First-principles data

[HSE06 on r²SCAN geometries] amorphous InGaZnO4 (cooled at 270 K/ps), Zn atom (bonded to 4 O; 2.84 Å from the defect) at interstitial H (charge -1; as a hydroxyl; nearest metals In at 2.5 Å, In at 2.5 Å, In at 2.8 Å, Zn at 2.8 Å and In at 3.0 Å) (remark: such values missed their lab check; a learned potential made the glass; metals trap two of the electrons, and in HSE06 such forms are almost never as stable as charge +1): ⁶⁷Zn quadrupole coupling constant (C_Q) = 26.2 MHz